First-principles data

- Mo₃ReS₈ [P6̄m2], +3% biaxial strain in the (0001) plane: PBE+D3(BJ) (remark: doubtful) density of states within about 0.4 eV of the Fermi level 0.256 states/eV per atom, spin polarisation near the Fermi level 17.95 %
- cubic Ac$_{2}$SnZn [Fm$\bar{3}$m], (001) plane strained biaxially by +0.5%: DFT-LDA volume 30.1 Å³ per atom